Q: What does band alignment (HSE06, as a correction to r2SCAN+rVV10) give for the (001) face of S30W7 in P1, no. 1 (against: water)?
A: The margin for making hydrogen at pH 7 by HSE06 is 0.55 eV, the margin for making oxygen at pH 7 by HSE06 is 0.60 eV and the limiting margin for splitting neutral water by HSE06 at the most stable face is 0.55 eV.

Task: estimate the band alignment (HSE06, as a correction to r2SCAN+rVV10) result for the (100) surface of CdZnSe2 in P-4m2.
Answer: margin for making hydrogen at pH 7 by HSE06 -0.24 eV, margin for making oxygen at pH 7 by HSE06 0.92 eV and limiting margin for splitting neutral water by HSE06 at the most stable face -0.24 eV

Q: What does band alignment (HSE06, as a correction to r2SCAN+rVV10) give for the (110) face of CdGeS4Sr in Ama2, no. 40 (against: water)?
A: The margin for making hydrogen at pH 7 by HSE06 is 0.52 eV, the margin for making oxygen at pH 7 by HSE06 is 1.60 eV and the limiting margin for splitting neutral water by HSE06 at the most stable face is 0.52 eV.

Task: estimate the band alignment (HSE06, as a correction to r2SCAN+rVV10) result for the (010) face of ordered Mg0.5Cd0.5GeN2 in Pc, no. 7 (against: water).
Answer: margin for making hydrogen at pH 7 by HSE06 0.97 eV, margin for making oxygen at pH 7 by HSE06 0.97 eV and limiting margin for splitting neutral water by HSE06 at the most stable face 0.97 eV

Q: What does band alignment (HSE06, as a correction to r2SCAN+rVV10) give for the (10-10) face of C36Si35Sn in P3m1, no. 156 (against: water)?
A: The margin for making hydrogen at pH 7 by HSE06 is 1.09 eV, the margin for making oxygen at pH 7 by HSE06 is 0.79 eV and the limiting margin for splitting neutral water by HSE06 is 0.79 eV.

Task: estimate the band alignment (HSE06, as a correction to r2SCAN+rVV10) result for the (110) face of ordered Mg0.75Cd0.25Te in P-43m, no. 215 (against: water).
Answer: margin for making hydrogen at pH 7 by HSE06 0.54 eV, margin for making oxygen at pH 7 by HSE06 0.98 eV and limiting margin for splitting neutral water by HSE06 at the most stable face 0.54 eV

Q: What does band alignment (HSE06, as a correction to r2SCAN+rVV10) give for the (100) face of aluminum monophosphide (AlP) in Pbca, no. 61 (against: water)?
A: The margin for making hydrogen at pH 7 by HSE06 is 0.67 eV, the margin for making oxygen at pH 7 by HSE06 is 0.83 eV and the limiting margin for splitting neutral water by HSE06 at the most stable face is 0.67 eV.

Task: estimate the band alignment (HSE06, as a correction to r2SCAN+rVV10) result for the (10-1) face of Nb4O11Tl2 in C2/c, no. 15 (remark: a learned potential puts a cut that couldn't be used 0.08 J/m² lower).
Answer: margin for making hydrogen at pH 7 by HSE06 0.04 eV, margin for making oxygen at pH 7 by HSE06 1.19 eV and limiting margin for splitting neutral water by HSE06 at the most stable face 0.04 eV

Task: estimate the band alignment (HSE06, as a correction to r2SCAN+rVV10) result for the (010) surface of GeSi11C12 in Pm.
Answer: margin for making hydrogen at pH 7 by HSE06 0.88 eV, margin for making oxygen at pH 7 by HSE06 0.97 eV and limiting margin for splitting neutral water by HSE06 at the most stable face 0.88 eV

Task: estimate the band alignment (HSE06, as a correction to r2SCAN+rVV10) result for the (11-20) face of 9R-carborundum (against: water).
Answer: margin for making hydrogen at pH 7 by HSE06 0.83 eV, margin for making oxygen at pH 7 by HSE06 1.14 eV and limiting margin for splitting neutral water by HSE06 at the most stable face 0.83 eV

Q: What does band alignment (HSE06, as a correction to r2SCAN+rVV10) give for the (22-3) face of ordered Mg0.75Cd0.25Te0.25Se0.75 in Cm, no. 8 (against: water)?
A: The margin for making hydrogen at pH 7 by HSE06 is 0.32 eV, the margin for making oxygen at pH 7 by HSE06 is 1.26 eV and the limiting margin for splitting neutral water by HSE06 at the most stable face is 0.32 eV.

Task: estimate the band alignment (HSE06, as a correction to r2SCAN+rVV10) result for the (001) face of ordered W0.625Mo0.375SeS2 in C2, no. 5 (against: water) (remark: the crystal distorts in a learned potential).
Answer: margin for making hydrogen at pH 7 by HSE06 0.22 eV, margin for making oxygen at pH 7 by HSE06 0.33 eV and limiting margin for splitting neutral water by HSE06 at the most stable face 0.22 eV